1. Zn4O3Se [I-42m]: HSE06 energy of formation -1.27 eV per atom
2. UNaK2F6 [#225]: r²SCAN (remark: doubtful: it includes the strain energy of another functional's geometry) energy of formation -3.20 eV per atom
3. Cu2Ni3Co3 [#31]: PBEsol longest distance from Ni to its first shell of neighbours 2.502 Å
4. Ag3RuLa4 [#25]: PBEsol volume 26.2 Å³ per atom